monoclinic HfO2, defect pair of an interstitial H atom and Al incorporated on the Hf sublattice (H_i–Al_Hf), spin-polarized, total moment 1 μB at charge state +1 and 0 μB at charge state 0 by r²SCAN (remark: the same atoms are lower as another defect; one charge would lose its carrier to a band; the host itself traps this carrier about as well; this method missed its lab check) -> (+/0) level relative to the valence band maximum -0.08 eV, (+/0) level's depth below the conduction band minimum 4.67 eV